A tin dopant on an aluminum site (site 1 of 2) in ordered In0.25Al0.75P (No. 115) (1-in-12 replacement) was studied in DFT-LDA, where its computed largest energy gap near the Fermi level equals 1.220 eV and its computed E_LUMO − E_HOMO equals 0.000 eV.
Within DFT-LDA, a scandium dopant on a cadmium site in chalcopyrite CdSnP2 (No. 122) (1-in-8 replacement) (remark: doubtful: it includes the strain energy of another functional's geometry) is found to have a substitution energy of -0.88 eV.